Simulation summary

- gas-phase silylation Ir(acac)3 + SiH4 → Ir(SiH3)(acac)2 + Hacac, Hacac: acetylacetone (enol), acac: acetylacetonate: ωB97X-D3(BJ) newly formed Ir–Si bond distance in product 1 2.26 angstrom, first-product Mayer bond order for the newly created Ir–Si bond 1.19, q_Ir (Hirshfeld, product 1) 0.21 e, distance between the newly bonded H and O atoms in the second product 1.01 angstrom, Mayer bond order between the newly bonded H and O atoms in the second product 0.86